Simulation summary

Q: What does HSE06 hybrid DFT give for a Ga dangling bond (backed by two As and one O) with Ge in place of the Ga near the interface of Al2O3 on cation-terminated In0.5Ga0.5As(001) (interface 1 (cation-terminated upper (001) face of In₀.₅Ga₀.₅As under Al₂O₃), 0.4 Å into In₀.₅Ga₀.₅As) (remark: one site in one model)?
A: The total spin magnetisation in charge state 0 is 0.00 μB, the shortest bond length of the Ge atom, to O, charge state 0 is 1.912 angstrom and the IAO charge of the Ge atom, charge state 0 is 0.48 e.

Task: estimate the r2SCAN meta-GGA result for Au_B in BN (F4̄3m).
Answer: nearest-neighbour distance d_NN of Au (neighbour: N), charge -1 1.95 angstrom, off-center displacement of Au (charge state -1) 0.03 angstrom, nearest-neighbour distance d_NN of Au (neighbour: N), charge -2 1.97 angstrom and off-center displacement of Au (charge state -2) 0.02 angstrom

Task: estimate the PBEsol ΔSCF on r2SCAN+rVV10 geometries result for a Cl atom (bonded to Ta, and to Al of the surface; Cl-Ta 2.50 Å, Cl-surface Al 2.32 Å; one of 2 alike) of intact adsorbed TaCl5 on bare Al(111) (coverage 0.91 per nm²) (remark: not checked against measurements).
Answer: ΔE_B(Cl 2p3/2) + Φ(adsorbate-free surface), relative to the average over 5 Cl bonded to Ta in gaseous TaCl₅ -2.75 eV

Q: What does r2SCAN + T-matrix give for Fe_Si in Si (defect charge -1, spin magnetic moment 1 μ_B) (remark: not checked against measurements; leaves out scattering by the defect's spin or reorientation; rough, as its electronic state depends on the k-points)?
A: The minimum resonant phonon-scattering frequency, sharp or broad, from the phase shifts δ(ω) is 1.4 THz.

Task: estimate the rev-vdW-DF2 result for Sb_4 on ML 1T-HfS₂ (best structure from the search, no reaction with the substrate) (remark: the same calculation in r2SCAN+rVV10 missed its lab check).
Answer: per-atom dissociation energy of the supported cluster into isolated adatoms 1.77 eV, detachment energy of one atom to an isolated adatom 2.50 eV, average energy per atom needed to remove all atoms of the cluster from the surface to vacuum as free atoms 2.56 eV and energy cost of dividing into two surface-bound clusters with 2 and 2 atoms 2.82 eV

Task: estimate the GGA-PBEsol result for 6-atom iron cluster on the (0001) surface of titanium (best structure from the search, no reaction with the substrate) (remark: the same calculation in r2SCAN+rVV10 missed its lab check; includes a change of the slab's own moment; a larger cell may hold a lower, longer shape; rests on an intact structure that is metastable against reacting with the surface; the program warned about an electronic state; the slab's magnetism may be an artefact; its magnetic state differs between methods).
Answer: energy cost of dividing into two surface-bound clusters with 3 and 3 atoms 0.52 eV

Task: estimate the LAK on r2SCAN geometries result for heavily doped GaSb (F-43m) with 1.56% substitution of Sb by Ge ([Ge] = 2.7×10²⁰ cm⁻³) (without spin-orbit coupling, r2SCAN+rVV10 cell size and shape kept as before doping, periodically spaced neutral dopants) (remark: not checked against measurements).
Answer: number of free holes per dopant atom 1

Task: estimate the PBEsol at r2SCAN's lattice result for interstitial O next to interstitial O in bixbyite In2O3 (Ia-3) (charge -2, C1 symmetry, local vibrational mode: the 3rd highest of 5) (remark: its lab check passed, but had no case like this).
Answer: harmonic vibrational frequency (80-site supercell, single k-point) 687 cm^-1

Q: What does PBEsol + Kubo-Greenwood give for random substitution of titanium by rhodium in TiSi₂ (Fddd) (Ti-site fraction 9%, overall site fraction 2.9/100, no phonons, direction-averaged)?
A: The ρ_0 is 115 μΩ-cm and the concentration-normalised residual resistivity of the defects is 40 μΩ cm per % of sites.

Task: estimate the rev-vdW-DF2 result for boron interstitial in the subsurface region of NbSi₂(101̄2) (Si-terminated) (1.0 B/nm², most stable site at a depth of 2.15–4.3 Å).
Answer: maximum displacement of the host atoms 0.48 angstrom and deformation energy E_def of the host lattice 1.19 eV

Q: What does HSE06 on r2SCAN geometries give for an O atom (of a hydroxyl; neighbours Zn at 2.03 Å (which has 4 O), In at 2.22 Å (6 O), In at 2.41 Å (5 O); H at 0.980 Å; 0.98 Å from the defect) at interstitial H (charge +1; as a hydroxyl; nearest metals In at 2.4 Å, Zn at 2.4 Å, In at 2.7 Å, Zn at 2.7 Å and In at 2.7 Å) in amorphous In-Zn-O with In:Zn = 1:1 (remark: such values missed their lab check; a learned potential made the glass)?
A: The oxygen-17 quadrupolar coupling C_Q is -4.72 MHz and the electric field gradient asymmetry parameter is 0.36.

Q: What does PBEsol on HSE06 geometries give for B_C–N_C in zinc-blende SiC (3C polytype, charge +1, spin 1/2, about Cs symmetry, nucleus: Si with 4 C at 1.88 to 1.90 Å, 4.76 Å from the atom with the most spin, mean of 2 alike) (remark: the isotropic part lacks core polarization)?
A: The isotropic hyperfine interaction with the ²⁹Si nucleus is -1.96 MHz and the ²⁹Si anisotropic HFCC A_aniso (A∥ = A_iso + 2A_aniso) is -2.37 MHz.